Simulation summary

| compound | space group | case | theory | remark | ΔEf [eV] |
|---|---|---|---|---|---|
| Ti2V2CrC5 | No. 160 | neutral Ti-on-vanadium antisite (Ti_V) (site 2 of 2), relative to the pure elements, supercell of 40 atoms | MACE-MPA-0 (machine-learned potential) | - | -1.0 |
| Sc2PdGa3 | No. 194 | neutral H in an interstitial position (H_i), relative to the pure elements, supercell of 36 atoms | HSE | doubtful: it includes the strain energy of another functional's geometry | 0.3 |
| Ti6FeIn2 | P-62m | neutral Ti interstitial, 27-atom cell, from the pure elements | LAK | doubtful: it includes the strain energy of another functional's geometry | 3.3 |
| InAl7P6As2 | No. 8 | neutral In-on-Al antisite (InAl) (site 2 of 7), relative to the pure elements, supercell of 32 atoms | vdW-DF-C09 | doubtful: it includes the strain energy of another functional's geometry | 0.9 |
| Ca2Pd3AgSb4 | No. 115 | neutral Ca vacancy (VCa), relative to the pure elements, supercell of 30 atoms | HSE | doubtful: it includes the strain energy of another functional's geometry | 3.4 |
| WMo3P6As2 | No. 8 | neutral As-on-Mo antisite (AsMo) (site 3 of 3), relative to the pure elements, supercell of 36 atoms | r²SCAN | - | 4.1 |
| CsUTiTe5 | No. 51 | neutral Cs vacancy (VCs), relative to the pure elements, supercell of 32 atoms | GGA-PBEsol | - | 2.6 |
| SrMg8Zn4 | No. 12 | neutral Zn vacancy (VZn), relative to the pure elements, supercell of 26 atoms | GGA-PBEsol | - | 1.0 |
| Ta5W3 | No. 123 | neutral W-on-Ta antisite (WTa) (site 2 of 3), 32-atom simulation cell, Ta-rich chemical potentials | HSE | doubtful: it includes the strain energy of another functional's geometry | 0.1 |
| Cs2Pt3S4 | No. 69 | neutral S vacancy (VS), relative to the pure elements, supercell of 36 atoms | r²SCAN | - | 2.5 |
| LaNi4Zn2 | No. 139 | neutral La vacancy (VLa), relative to the pure elements, supercell of 28 atoms | MACE-MPA-0 (machine-learned potential) | - | 3.6 |
| In3Ga3P5As | No. 156 | neutral P vacancy (VP) (site 4 of 5), relative to the pure elements, supercell of 36 atoms | r²SCAN | - | 2.8 |
| Mg5Pt4Zn4 | No. 2 | neutral Pt vacancy (VPt), relative to the pure elements, supercell of 26 atoms | HSE | doubtful: it includes the strain energy of another functional's geometry | 2.0 |
| Ba3Hf2VO9 | No. 164 | neutral O vacancy (Vac_O) (next to 2 Hf), relative to the pure elements, supercell of 30 atoms | SOGGA | doubtful: it includes the strain energy of another functional's geometry | 5.9 |
| CoNi3Si8 | No. 65 | neutral native Si interstitial (Si_i), relative to the pure elements, supercell of 24 atoms | r²SCAN | - | 5.2 |
| TiNbMo2Al12 | I4/mmm | neutral Mo-on-Al antisite (next to 8 Al, 2 Nb and 2 Ti), 32-atom cell, from the pure elements | OFR2 | doubtful: it includes the strain energy of another functional's geometry | 1.5 |